{"formula": "α-cristobalite SiO₂(101) slab with 4.9 single Si–OH groups per square nanometer of surface", "case": "reaction O-H* + GeH4 → O-GeH3* + H2 (first ligand exchange), computational cell spanning 1.63 nm^2", "xc": "HSE06-D3(BJ)//r²SCAN+rVV10 with a CCSD(T) cluster correction", "remark": "r2SCAN+rVV10 missed its lab check on barriers", "transition-state energy above the adsorbed reactants [eV]": 2.28, "ETS relative to the separated reactants [eV]": 2.02, "reverse barrier from the adsorbed products [eV]": 2.37, "largest energy rise from any state to any later state along the reaction coordinate, including product desorption [eV]": 2.28}
{"formula": "Ge(001)-(2×1), bare except at the reaction site", "case": "reaction In(CH3)2* → InCH3* + CH3* (decomposition of an adsorbed fragment; the group's CH3 moves to a surface Ge atom that is three or more bonds from its site, and its In atom bonds to a surface Ge atom that is two bonds from its site) at the two atoms of one dimer (Ge-In(CH3)2 and Ge-CH3), 2.56 nm² simulation cell", "xc": "HSE06-D3(BJ)//r²SCAN+rVV10", "remark": "r2SCAN+rVV10 missed its lab check on barriers; the reference surface relaxed to a lower form", "energy barrier [eV]": 0.62, "activation energy of the reverse reaction [eV]": 1.27}
{"formula": "H/Si(001)-(2×1), H-covered everywhere but the reaction site", "case": "reaction GeH3C4H9(g) → GeH2C4H9* + H* (dissociative adsorption) at neighbouring atoms of two dimers in one row (bare Si and bare Si), 2.36 nm² simulation cell", "xc": "r²SCAN+rVV10", "remark": "this method missed its lab check on barriers; the saddle may be that of another motion", "transition-state energy relative to the adsorbed state [eV]": 0.11, "transition state energy with respect to the isolated reactants [eV]": -0.42, "activation energy of the reverse reaction [eV]": 2.37, "effective energy barrier (largest climb from any state to any later state on the path) [eV]": 0.11}
{"formula": "pristine β-Si₃N₄(0001)", "case": "etch step *NH2 + *NH → *N + NH3(g) (NH3 forming from NH2 and a neighbouring NH; once the site has reacted with 3 HBr), lateral cell size: 1.50 nm²", "xc": "r²SCAN+rVV10", "remark": "not checked against measurements; the initial surface may have a lower form; the surface is metastable, as it has a lower form", "activation energy Ea [eV]": 1.07, "reverse barrier from the adsorbed products [eV]": 1.45, "overall activation barrier including desorption (largest uphill energy difference from any state to a later one) [eV]": 2.11}
{"formula": "clean β-Ga₂O₃(010)", "case": "reaction H2 → H* + H* (dissociative adsorption), 1.37 nm² simulation cell", "xc": "ωB97M-V//r²SCAN+rVV10", "remark": "r2SCAN+rVV10 missed its lab check on barriers", "transition-state energy relative to the adsorbed state [eV]": 0.14, "transition state energy with respect to the isolated reactants [eV]": -0.10}